DFT results

r²SCAN+rVV10 predicts that one Ru atom on unsupported monolayer 1H-MoS2 with a 21.8° tilt boundary of pentagon-heptagon pairs, Mo-Mo bonded (where it lands) has a Bader partial charge of ruthenium of 0.08 e, a m_Hirshfeld(Ru) of 0.59 Bohr magnetons, a net spin moment of 0 Bohr magnetons, a distance of closest approach between Ru and S atoms of 2.37 Å and a distance of closest approach between Ru and Mo atoms of 2.42 Å.
r²SCAN on HSE06 geometries gives an O–O defect pair (O_i–O_i) in beta-Ga2O3 (charge -1, spin 1/2, about Ci symmetry, nucleus: O with 4 Ga at 1.98 to 2.13 Å, 2.34 Å from the atom with the most spin, mean of 2 alike) (remark: this charge is never the stable one; in a test radical the isotropic part was over 25% off the all-electron value) an isotropic ¹⁷O hyperfine constant A_iso of -18.6 MHz and an anisotropic part b of the ¹⁷O hyperfine interaction (A∥ = a_iso + 2b) of -7.96 MHz.
r²SCAN+rVV10 predicts that the reaction La* + 3 F* + HBr(g) → La vacancy + LaF2Br(g) + HF(g) at a top La atom (originally bonded to 9 F) on LaF3(0001) surface (1.33 nm² cell) (remark: this method missed its lab check on which materials etch) has an overall reaction energy per atom removed of 6.22 eV.
DFT (LDA) predicts that wurtzite AlN with Zn on 8.33% of the cation sites and Zr on 8.33% of the cation sites (stress-free, one quasi-random Al40Zn4Zr4N48 cell, lowest unconstrained path found for polarization reversal in 48 formula units) (remark: not checked against measurements) has a switching barrier Eb of 84.6 meV per formula unit.
DFT-r2SCAN gives H interstitial in amorphous In-Ga-O (In:Ga = 1:5) (charge +1, as a hydroxyl whose O is bonded to Ga at 1.88 Å, In at 2.14 Å, with the next O 2.0 Å from H) (remark: a learned potential made the glass; this method's wavenumbers just missed their lab check) a harmonic O–H stretch wavenumber of 3599 cm^-1, an O–H bond length of 0.973 Å and a Bader net charge on hydrogen of 0.62 e.
transition-state theory on PBE0-D3(BJ) gives the gas-phase reaction Zr(NEtMe)4 + HF → ZrF(NEtMe)3 + HNEtMe (remark: not checked against measurements; the reactants first form a complex; the barrier from the reactants' complex may be much higher) a log10 of the pseudo-first-order rate coefficient (s⁻¹) at 300 °C under 100 Pa of the co-reactant of 6.4 and a log10 of the pseudo-first-order rate coefficient (s⁻¹) at 400 °C under 100 Pa of the co-reactant of 5.7.
B3LYP-D4/C-PCM predicts that the first intermediate in the aqueous cleavage of the Si-Ge bond of SiH(GeH3)(SiH3)-GeH3 (a cluster model of SiGe) by water (3 further explicit waters, in pure water, associative path; at this point: adduct) has a Si(central)–Ge(leaving) bond length of 2.951 Å, an interatomic distance between Si and O in the new bond of 1.756 Å and an entering group–reaction centre–leaving group bond angle of 170 degrees.
r²SCAN+rVV10 gives an O vacancy near the interface of Hf0.5Zr0.5O2/SiO2 on Si(001) (0.1 Å into the amorphous SiO2 from interface 2, the first interface of SiO2 with Hf0.5Zr0.5O2, total charge 0, reaction: the O vacancy + H2 → 2 H on its cations) (remark: one path at one site in one model; not checked against measurements) a formation energy of the initial state from the neutral site and gas-phase H2 of 0.52 eV, a TS energy referenced to the separated reactants, neutral site and gas-phase H2 of 0.84 eV and a relative energy of the final state (zero: separated neutral site and H2 gas molecule) of -1.62 eV.
PBEsol ΔSCF on r²SCAN+rVV10 geometries gives a Cl atom (bonded to Hf; one of 4 alike) of intact adsorbed HfCl4 on Si0.5Ge0.5(100)-(2×1), with one H on each dimer atom (coverage 0.82 per nm²) (remark: its lab check passed, but had no case like this; one random arrangement of the alloy) a Cl 2p3/2 binding energy (referenced to the vacuum level of the adsorbate-free surface, calibrated to one measured line) of 204.28 eV.
RPBE gives Zn segregated at the Σ5 (210)[001] symmetric tilt grain boundary in bcc Mo (one solute atom per 0.89 nm²) (remark: only its sign in r2SCAN was checked against measurements) a free-surface minus interface segregation energy per solute atom (Rice-Wang, negative = embrittling), with the most stable site on either fracture surface of -1.32 eV.
B2GP-PLYP-D3(BJ)//ωB97X-D3(BJ) gives the gas-phase dissociative ionization e⁻ + ZnMe(O2CH) → Zn(O2CH) + CH3⁺ + 2 e⁻ (remark: not checked against measurements) a thermochemical onset at 0 K of 12.83 eV.
r²SCAN on HSE06 geometries gives an Al–vacancy defect pair (Al_Si–V_Si) in Si (charge 0, spin 1/2, about C2h symmetry, nucleus: Si with 3 Si at 2.36 to 2.40 Å and 1 Al at 2.77 Å, with the most spin, mean of 2 alike) (remark: sensitive to the k-mesh) a net spin within the atom's Voronoi cell of 0.164 electrons.
DD-r²SCAN gives a Pt atom occupying a Ga lattice site (Pt_Ga) in GaAs (net spin 0 μB at charge -1 and 1 μB at charge -2) (remark: the spin is unsure) a mass-weighted displacement ΔQ between charge states -1 and -2 of 4.99 amu^½ Å and a maximum displacement of any atom between the q = -1 and q = -2 geometries of 0.19 Å.
DFT-PBEsol gives TiO2 in the rutile structure with Al on 2 of the Ti sites and 1 O site left vacant in 8 formula units (lowest arrangement found, (101) film clamped to the lattice of SnO2, space group P1, the ideal rutile cell's axes, single domain at 0 K and fixed strain) (remark: the same calculation in r2SCAN+rVV10 missed its lab check; the cell is polar, so this may be a frozen ferroelectric's response; r2SCAN+rVV10 missed a lab check of how strain shifts anatase's soft mode; undoped rutile TiO2 comes out much too soft) an out-of-plane induced polarization at 1 MV/cm (softer sense) of 7.43 μC/cm² and an energy stored per unit volume at a through-thickness field of 1 MV/cm of the softer polarity of 3.95 J/cm³.
rev-vdW-DF2 predicts that adsorbed (CH3)3CN on the Si-terminated (112) surface of tetragonal WSi2 (1.66 nm² cell) (remark: the surface itself rearranges) has a work function at a coverage of 3.6 per nm² of 3.15 eV and a q_Bader per adsorbate (average, 3.6 nm⁻²) of -1.46 e.
r²SCAN-D4//ωB97X-D3(BJ) gives the reaction of Zn(CH3)2 with Si2H6 to form Zn(SiH3)(CH3) and SiH3CH3 in the gas phase (remark: not checked against measurements) a ΔH_rxn at 298 K of -31.7 kJ mol⁻¹.